With a learned potential, we obtain for Tb2Mg3Ni3 [Cmmm] an energy above this phase of the lowest-lying other polymorph found by crystal structure prediction (both optimised with a machine-learned force field) of -47 meV per atom.